Simulation summary

CuSO4 (space group C2/c)
functional: r2SCAN+U
bulk elastic modulus: 62 GPa

WSe₅ (space group #4)
functional: r2SCAN+rVV10
E_f: -0.21 eV atom⁻¹

Li2Ti3Sb2Te2 (space group P-3m1)
functional: r2SCAN
G-modulus: 30 GPa
tensile modulus: 76 GPa

TmPt5 (space group F-43m)
functional: r2SCAN
volume: 17.1 Å3/atom

Mn₂RuSn (space group #119)
functional: r2SCAN
magnetic moment: 0.00 μ_B/atom

RaMn₂N₂ (space group #119)
functional: r2SCAN
E_f: -0.42 eV atom⁻¹

NaMnMoO₄F (space group #15)
functional: r2SCAN
maximum local magnetic moment: 4.06 μ_B
μ0M: 0.00 T
energy of the lowest non-ferromagnetic order relative to the ferromagnetic state: -38 meV per magnetic atom

AuInMoS₄ (space group #29)
functional: r2SCAN+rVV10
maximum local magnetic moment: 1.27 μ_B
μ0M: 0.00 T
Fermi-level spin polarization magnitude: 0.00 %
energy of the lowest non-ferromagnetic order relative to the ferromagnetic state: -45 meV per magnetic atom

Ge₂S₅ (space group #114), no spin
functional: r2SCAN+rVV10
calculated min. direct gap: 2.28 eV

MgAlPO (space group #29)
functional: r2SCAN+rVV10
magnetic moment: 0.00 μ_B/atom

ZrAuTl (space group #194)
functional: r2SCAN
bulk elastic modulus: 114 GPa

Pb₂S (space group #147)
functional: r2SCAN+rVV10
density: 8.75 g/cc
energy relative to competing phases: 68 meV atom⁻¹
cohesive energy of the solid: 3.47 eV atom⁻¹
D(EF): 0.27 per eV per atom

La4Cu3WO12 (space group P63/mmc)
functional: r2SCAN+U
remark: the magnetic order is undecided
magnetic moment: 0.05 μ_B/atom

BPF₆ (space group #8)
functional: r2SCAN+rVV10
magnetic moment: 0.00 μ_B/atom

Sc3Co4Pd2In2Sn (space group Immm)
functional: r2SCAN
magnetic moment: 0.00 μ_B/atom

Sn₃O₄ (space group #14)
functional: r2SCAN+rVV10
E_f: -1.65 eV atom⁻¹

BeB₄O₆(OH)₂ (space group #4)
functional: HSE06
calculated bandgap energy: 9.02 eV

Ca2Si (space group P4/n)
functional: diffusion Monte Carlo on cohesion (with LDA's fixed nodes, against r2SCAN+rVV10)
ΔE_coh (DMC − DFT): -0.50 eV atom⁻¹

Ba₃BiSnO₄ (space group #139)
functional: r2SCAN
volume: 26.3 Å3/atom

orthorhombic ZnSnN2 (space group Pna21)
functional: r2SCAN
G-modulus: 70 GPa
tensile modulus: 182 GPa

K₃Ba₃Fe₈Co₄As₁₂(001) surface (space group #65)
functional: r2SCAN
work function φ: 1.37 eV

ScNbF₇ (space group #139)
functional: HSE06+D3
volume: 12.9 Å3/atom

Zn2WO5 (space group I41/amd)
functional: r2SCAN
volume: 13.4 Å3/atom

Co₃Ga₂ (space group #123)
functional: r2SCAN+rVV10
remark: the magnetic order is undecided
maximum local magnetic moment: 2.19 μ_B
μ0M: 0.49 T
Fermi-level spin polarization magnitude: 31 %
energy of the lowest non-ferromagnetic order relative to the ferromagnetic state: 73 meV per magnetic atom

CrSi (space group P213)
functional: r2SCAN
G-modulus: 112 GPa
tensile modulus: 273 GPa
experiment: Young's modulus = 269.78 GPa

TaReB4 (space group Pmma)
functional: r2SCAN
magnetic moment: 0.00 μ_B/atom

Ca₄O₃ (space group #25)
functional: r2SCAN
density: 2.82 g/cc
energy relative to competing phases: 52 meV atom⁻¹
cohesive energy of the solid: 5.11 eV atom⁻¹
D(EF): 0.10 per eV per atom

β-KrF₂
functional: diffusion Monte Carlo on cohesion (with LDA's fixed nodes)
DMC cohesive energy: 0.470 eV atom⁻¹

AcCoO₃ (space group #15)
functional: r2SCAN+U
magnetic moment: 0.00 μ_B/atom

BeGaSiP₃ (space group #17)
functional: r2SCAN+rVV10
magnetic moment: 0.00 μ_B/atom

Mo₂N (space group #227)
functional: r2SCAN
G-modulus: 85 GPa
tensile modulus: 236 GPa
experiment: Mo2N (fcc, Fm-3m): Young's modulus = 401 GPa (film, nanoindentation)

Si₂B₁₁P (space group #36)
functional: r2SCAN
E_f: -0.10 eV atom⁻¹